First-principles data

r²SCAN+rVV10 run on a single Ni adatom on Pt(111) under 3% of biaxial compression finished: d_TS(ad–Pt), shortest, lowest-barrier hop = 2.37 angstrom, z_TS − z_top(clean) for the lowest-barrier hop = 1.86 angstrom, q_Bader at the saddle point of the easiest hop = 0.56 e, abs(m_s) of the adatom from Hirshfeld partitioning, saddle point of the lowest-barrier hop = 1.31 μ_B
r²SCAN with semicore states run on amorphous In-Ga oxide (In:Ga = 1:1), O atom (bonded to 1 In and 2 Ga at 1.89 to 2.17 Å), defect-free, quenched sample 8 (remark: such values missed their lab check; a learned potential made the glass; the sign means little, as η is near 1) finished: ¹⁷O C_Q = -4.33 MHz
DD-PBE0 on HSE06 geometries run on alpha-quartz germanium oxide, Ti substituting for Ge, charge +1, spin 1/2, about C1 symmetry, nucleus: Ge with 4 O at 1.71 to 1.85 Å, 1.85 Å from the atom with the most spin (remark: a lower, rearranged state exists) finished: ⁷³Ge NQCC (eQV_zz/h) = -65.0 MHz, Voronoi spin population of the atom = -0.009 electrons
HSE06 run on θ-Al2O3 (space group C2/m), N on O's site next to a vacancy of Al, charge +1, spin 1/2, on the Al site with 4 O at a mean 1.77 Å and the O site with 3 Al at a mean 1.83 Å, about C1 symmetry, nucleus: N with 1 O at 1.20 Å, part of the defect and with the most spin finished: ¹⁴N isotropic hyperfine coupling constant = 18.0 MHz, nitrogen-14 anisotropic hyperfine parameter (A∥ − a)/2 = 44.5 MHz, ¹⁴N nuclear quadrupole coupling constant = 6.90 MHz, EFG asymmetry (V_xx − V_yy)/V_zz = 0.43, Voronoi spin population of the atom = 0.729 electrons, s contribution to the site's PAW-sphere spin magnetisation = 0.015 electrons
LDA run on (In, Y)-codoped w-AlN with In on 16.7% and Y on 16.7% of cation sites, fully relaxed, one Al32In8Y8N48 SQS, lowest unconstrained polarization switching pathway found for 48 f.u. (remark: not checked against measurements) finished: activation barrier for ferroelectric switching = 71.3 meV per formula unit
HSE06 run on β-gallia (space group C2/m), Be substituting for Ga neighboring In substituting for Ga, charge 0, spin 1/2, on the Ga site with 4 O at a mean 1.84 Å and the Ga site with 6 O at a mean 2.00 Å, about C1 symmetry, nucleus: O with 3 Ga at 1.85 to 1.94 Å, 2.77 Å from the atom with the most spin finished: atomic p spin population ρ_p (PAW sphere) = 0.018 electrons
r2SCAN run on amorphous InGaZnO4 of low density (5.24 g/cm³), In atom (bonded to 6 O; to 7 O without the defect; 2.47 Å from the defect) at an O vacancy (charge +2; the missing O was bonded to 1 In, 1 Ga and 1 Zn; nearest metals Ga at 2.4 Å, In at 2.5 Å, Zn at 2.6 Å, Ga at 2.8 Å and Zn at 3.3 Å) (remark: such values missed their lab check, which had only other elements; a learned potential made the glass) finished: ¹¹⁵In nuclear quadrupole coupling constant (C_Q) = 238 MHz, electric-field-gradient (EFG) asymmetry η = 0.79
PBEsol on rescaled r²SCAN geometries run on vanadium aluminium carbide (V2AlC) (space group P6_3/mmc), B interstitial, energetically preferred site, B with 3 Al and 3 V neighbors, B2H6 as the B source, H2 released (remark: not checked against measurements) finished: heat of solution without zero-point correction = 1.86 eV, ΔE_sol (with r2SCAN ZPE correction) = 1.52 eV
r2SCAN run on rutile tin(IV) oxide (space group P4_2/mnm), Sn vacancy, overall spin moment 0 μB when the defect charge is 0, 1 μB when it is -1, metastable arrangement when it is 0 (remark: the same atoms are lower as another defect; a lower electronic state was found; one vibration describes it poorly; from an extrapolated curve; such values missed their lab check) finished: Huang–Rhys factor on the q = -1 potential energy surface, starting from the q = 0 structure = 85
HSE06 on r²SCAN geometries run on amorphous phase of In-Ga-Zn-O with 2:3:1 cation stoichiometry, O atom (bonded to 1 In, 1 Ga and 1 Zn; 3.94 Å from the defect) at an O vacancy (charge 0; the missing O was bonded to 1 In and 2 Ga; nearest metals Ga at 1.7 Å, Ga at 1.8 Å, In at 2.6 Å, In at 3.2 Å and Zn at 3.5 Å) (remark: such values missed their lab check; a learned potential made the glass) finished: ¹⁷O C_Q = -4.15 MHz
r²SCAN+rVV10 run on one adsorbed Ga atom on an Au(111) substrate finished: nearest-neighbour distance to Au at the preferred adsorption site = 2.59 angstrom, adsorption height at the most stable site, measured from the clean surface's topmost atom = 1.95 angstrom, QTAIM (Bader) charge at the minimum-energy site = 0.54 e, abs(μ_spin) on the adatom (Hirshfeld, lowest site) = 0.00 μ_B, hcp−fcc hollow-site energy difference = 0.032 eV
HSE06 run on As on Ga's site near the interface of HfO2 on GaAs(110), 1.1 Å into the GaAs from interface 2, the lower (110) face of GaAs against HfO2, at a site bonded to 3 As + 1 O (remark: one site in one model; one charge is only metastable; includes a wider rearrangement of the stack; the defect moves or rebonds away from this site; not converged with the cell's size; this method missed its lab check; includes rebonding) finished: optical (vertical) defect level for charge -2 → -3, referenced to the valence band edge of GaAs = 1.98 eV, reorganisation energy released in charge state -3 after vertical charge transition from -2 = 0.52 eV, optical (vertical) defect level for charge -3 → -2, referenced to the valence band edge of GaAs = 0.74 eV, reorganisation energy released in charge state -2 after vertical charge transition from -3 = 0.73 eV, configuration coordinate displacement ΔQ for the -2/-3 transition = 8.3 amu^½ Å
RPBE run on Pd at the Ru/TiN coincidence phase boundary, (0001) plane of Ru against the Ti-terminated (111) plane of TiN, 1 solute per 1.01 nm², 16:13 surface unit cell match, twist angle 13.9°, TiN strain 0.3% and 0.3% (remark: the same calculation in r2SCAN missed its lab check; an idealized interface, with no sites tried inside the TiN; the conductor would break within itself first) finished: solute-induced change in the work of separation per solute atom in the Rice-Wang model, solute on the Ru side after fracture (negative = embrittling) = -0.26 eV
HSE06 run on alpha-tellurium(IV) oxide (space group P4_12_12), vanadium substituting for Te finished: nearest-neighbor V-O distance (charge state -3) = 1.89 angstrom, Δr(V) from the lattice site, q = -3 = 0.08 angstrom
r2SCAN run on elemental silicon (Si), substitutional Pt impurity neighboring a Li interstitial, energetically preferred configuration in each charge state (remark: the spin is unsure) finished: lowest principal value of the elastic dipole tensor for q = -1, E_F = E_VBM (positive = expansive) = 0.0 eV, second-largest principal value of the elastic dipole tensor P_ij at q = -1 with the Fermi level at the valence band edge (positive sign for expansion) = 0.7 eV, maximum eigenvalue of the elastic dipole tensor P_ij for q = -1 and E_F = E_VBM (positive = expansive) = 8.0 eV
BEEF-vdW on rev-vdW-DF2 geometries run on bare Cu(100) surface, ordered monolayer of the phosphonic acid C11H23O3P (R-PO(OH)2 → RPO3H* + ½ H2, R = undec-10-enyl) (remark: not checked against measurements; a small difference, which magnifies errors; at one density or more, a proton has passed between the heads, so the equation gives their average form) finished: ΔE_rxn per additional molecule for a coverage change from 4.51 to 5.26 nm⁻² (exothermic if negative) = -0.6 eV
HSE06 run on substitutional As at a Si dangling-bond site back-bonded to three N atoms near the SiO2/Si3N4 interface, at a depth of 6.8 Å in amorphous Si3N4 from interface 1 (remark: one site in one model) finished: total spin magnetization in charge state 0 = 0.00 μ_B, minimum bond length at the As atom (As–N bond), charge state 0 = 1.874 angstrom, intrinsic atomic orbital (IAO) partial charge of As in charge state 0 = 0.99 e
harmonic transition-state theory on RPBE//rev-vdW-DF2 run on HCOOH(ads) → HCOO(ads) + H(ads) on MeCp-covered Ir(211) (1.6 MeCp/nm²), supercell area of 1.82 nm² (remark: any barrier to entering the layer is left out) finished: log10 of the unblocked reaction probability per gas-surface encounter at 300 °C (no blocking by the layer) = -1.4
LAK on r²SCAN geometries run on amorphous phase of In-Ga-Zn-O with 2:1:3 cation stoichiometry, Zn atom (neighbours O at 1.98, 2.00, 2.17 and 2.18 Å; H at 1.67 Å; nearest metal Zn at 2.64 Å; 1.67 Å from the defect) at an O vacancy with one H 2.6 Å away (charge -1; as H on metal; the missing O was bonded to 3 In and 1 Zn; the metals nearest to the vacant site are In at 1.8 Å, Zn at 2.3 Å, In at 2.3 Å, In at 2.6 Å and Zn at 2.8 Å) (remark: such values missed their lab check; a learned potential made the glass; it may ionize in a larger cell; metals trap two of the electrons, and in HSE06 such forms are almost never as stable as charge +1) finished: C_Q (e²qQ/h) of ⁶⁷Zn = 12.0 MHz, electric-field-gradient (EFG) asymmetry η = 0.23
PBEsol on HSE06 geometries run on hexagonal lanthanum(III) oxide, Ge substituting for La neighboring N substituting for O, charge +3, spin 1/2, on the O site with 4 La at a mean 2.39 Å, about C1 symmetry, nucleus: La with 7 O at 2.39 to 2.75 Å, 5.37 Å from the atom with the most spin (remark: the isotropic part lacks core polarization) finished: ¹³⁹La Fermi contact hyperfine coupling = 11.2 MHz, anisotropic ¹³⁹La hyperfine coupling constant b (A∥ = a + 2b) = 3.69 MHz
rev-vdW-DF2 run on bare Ni(111) surface, ordered monolayer of the alkyne C12H5F17 (R-C≡CH → RCC* + ½ H2, R = 1H,1H,2H,2H-perfluorodecyl), areal density 2.75 nm⁻², 1-molecule supercell (remark: not checked against measurements) finished: grafting energy per molecule from the vapour onto the ungrafted surface (favourable when negative) = -2.60 eV, area-normalised energy of reaction between the uncoated substrate and the vapour (negative when exothermic) = -7.2 eV/nm², WF of the uncoated surface = 5.36 eV
HSE06 on r²SCAN geometries run on a-Ga-Zn-O (cation ratio Ga:Zn = 1:1), O atom (bonded to 2 Ga and 1 Zn; 2.76 Å from the defect) at an O vacancy holding one H (charge +1; as H on metal; the missing O was bonded to 2 Ga and 1 Zn; nearest metals Ga at 1.8 Å, Ga at 2.7 Å, Zn at 3.0 Å, Zn at 3.5 Å and Ga at 3.6 Å) (remark: such values missed their lab check; a learned potential made the glass) finished: ¹⁷O C_Q = 4.89 MHz
r2SCAN run on titanium(III) nitride (TiN) (space group Fm-3m), (100) cleavage with Hf replacing Ti atoms at the fracture plane, 2.79 Hf/nm² (1 per 4 in-plane primitive cells), charge-neutral cell, cleavage between planes 2.12 Å apart, Ti and N outermost on both faces, Hf on the relaxed post-cleavage surface finished: E_vac − E_F (of the face with Hf) = 2.52 eV
detailed balance with unit sticking on r²SCAN+rVV10//rev-vdW-DF2 run on HBr at Al-terminated ZrAl3(110) (D0₂₃ phase) (remark: the same calculation in rev-vdW-DF2 missed its lab check on binding energies) finished: log10 of the thermal desorption rate constant k_des in s⁻¹ at 200 °C = 11.5, log10 of the thermal desorption rate constant k_des in s⁻¹ at 300 °C = 11.9, log10 of the thermal desorption rate constant k_des in s⁻¹ at 400 °C = 12.2